Calculated properties

According to PET-MAD, on a structure that it relaxed and DFT didn't, the (001) surface plane of yttrium nickel telluride (Y$_2$NiTe$_6$) (space group Amm2, orthorhombic) has an adsorption energy of H by a learned potential, which relaxed the structure of 1.21 eV.